Simulation summary

Compound, Symmetry, System, Theory, Remark, Result
γ-molybdenum monocarbide, "P6̄m2, hexagonal", "P_{C}, 1 out of 18", HSE06, -, mean density of states in a window of roughly ±0.4 eV centred on EF 0.166 states/eV per atom
Ti7VMo4Co4, Immm, close pair, r²SCAN, -, mean density of states in a window of roughly ±0.4 eV centred on EF 0.759 states/eV per atom; E(pair) − E(isolated defects) 0.018 eV
Zr-Ti-Fe compound ZrTi₄Fe₅, "P4/mmm, tetragonal", "neutral Ti_{Zr}, supercell size: 40 atoms", r²SCAN, doubtful, mean density of states in a window of roughly ±0.4 eV centred on EF 0.366 states/eV per atom
Ge₂Si₃C₃, "Pm, monoclinic", "Al_{C} (site 1 of 3), 1 out of 12", LDA, -, mean density of states in a window of roughly ±0.4 eV centred on EF 0.108 states/eV per atom
Ca3PdAl3Ge2, P31m, "Ga substituting for Ge, 1 in 6", HSE06, -, mean density of states in a window of roughly ±0.4 eV centred on EF 0.335 states/eV per atom
vanadium gallium nitride V₃Ga₂N, "P4₁32, cubic", "O_{N}, 1 out of 4", r²SCAN, -, mean density of states in a window of roughly ±0.4 eV centred on EF 0.637 states/eV per atom
RuPdGaAl, F-43m, -, GGA-PBEsol, -, mean density of states in a window of roughly ±0.4 eV centred on EF 0.384 states/eV per atom; G_VRH 72.46 GPa; Young's modulus (Voigt–Reuss–Hill average) 193.9 GPa; c11 256.5 GPa; c12 170.4 GPa; c44 102.7 GPa
Sc₂SbS, "R3̄m, rhombohedral", "Se_{S}, 1 out of 7", r²SCAN, -, mean density of states in a window of roughly ±0.4 eV centred on EF 0.439 states/eV per atom
Ti-Rh compound TiRh₇, "Fm3̄m, cubic", -, r²SCAN+SOC, -, mean density of states in a window of roughly ±0.4 eV centred on EF 0.953 states/eV per atom
CuF₃ (copper trifluoride), "Im3̄, cubic", "neutral Vac_{F}, supercell size: 32 atoms", HSEsol, "doubtful: the cells may be in different spin or electronic states, so their differences needn't come from the stated change", mean density of states in a window of roughly ±0.4 eV centred on EF 0.239 states/eV per atom
Zr2IrP, P-1, "Nb substituting for Zr (next to 3 Ir and 4 P), 1 in 16", r²SCAN+SOC, -, mean density of states in a window of roughly ±0.4 eV centred on EF 0.600 states/eV per atom
La2Pd4As3Te, P-4m2, "Bi substituting for As (4-fold site), 8.33% Bi", mBEEF, -, mean density of states in a window of roughly ±0.4 eV centred on EF 0.440 states/eV per atom
HfVCo4, F-43m, "Zr substituting for Hf, 1 in 4", r²SCAN, -, mean density of states in a window of roughly ±0.4 eV centred on EF 1.013 states/eV per atom; spin polarisation near the Fermi level -22.82 %; maximum local spin moment 1.672 μB
GeSi₆C, "R3m, rhombohedral", "P_{Ge}, 1 out of 4", GFN1-xTB (tight binding), -, mean density of states in a window of roughly ±0.4 eV centred on EF 0.217 states/eV per atom
Ca₃Pt₆B₂Si, "C2/m, monoclinic", "neutral Vac_{Ca} (16-fold site), supercell size: 36 atoms", GGA-PBEsol, -, mean density of states in a window of roughly ±0.4 eV centred on EF 0.327 states/eV per atom
Pd-Pt-Ni-Sn compound Pd₃PtNi₄Sn₈, "I4mm, tetragonal", -, GGA-PBEsol, -, mean density of states in a window of roughly ±0.4 eV centred on EF 0.381 states/eV per atom
palladium bismuth telluride Pd₂BiTe₃, "P3̄m1, trigonal", "Se_{Te}, 1 out of 18", optB88-vdW, -, mean density of states in a window of roughly ±0.4 eV centred on EF 0.480 states/eV per atom
V3S4, P63/m, "Cl substituting for S (4-fold site), 6.25% Cl", OFR2, -, mean density of states in a window of roughly ±0.4 eV centred on EF 0.493 states/eV per atom
Ag-Ga-Al compound AgGaAl₅, "P4/mmm, tetragonal", "Cd_{Ga}, 1 out of 4", LDA, -, mean density of states in a window of roughly ±0.4 eV centred on EF 0.394 states/eV per atom
Mg-W-Pd compound MgWPd₆, "P4/mmm, tetragonal", "neutral Vac_{Pd} (next to 2 Mg, 8 Pd and 2 W), supercell size: 32 atoms", HSE06, -, mean density of states in a window of roughly ±0.4 eV centred on EF 0.313 states/eV per atom
copper silver tin antimonide CuAg₂Sn₃Sb₃, "R3, rhombohedral", -, rVV10, doubtful: it relaxed to a cell whose proportions differ from the given one's by over 8%, "mean density of states in a window of roughly ±0.4 eV centred on EF 0.485 states/eV per atom; highest phonon frequency at q = 0 for the cell used in the calculation 180.8 1/cm; energy of mixing ΔE_mix (reference states: CuSnSb and AgSnSb, both in space group P3m1) 13.3 meV per atom"
Zr-Sc-Pt-Zn compound ZrSc₁₅Pt₈Zn₄, "R3m, rhombohedral", -, BEEF-vdW, -, mean density of states in a window of roughly ±0.4 eV centred on EF 0.806 states/eV per atom
Si₄CGe₃, "P3m1, trigonal", -, GFN1-xTB (tight binding), -, mean density of states in a window of roughly ±0.4 eV centred on EF 0.148 states/eV per atom
La₄Ni₃Pt₃Mn₂Si₈, "C2, monoclinic", -, HSE06, -, "mean density of states in a window of roughly ±0.4 eV centred on EF 0.346 states/eV per atom; spin polarisation near the Fermi level -1.50 %; maximum local spin moment 4.137 μB; energy of mixing ΔE_mix (reference states: La₂Ni₃MnSi₄ and La₂Pt₃MnSi₄, both in space group P4̄m2) -3.545 meV per atom"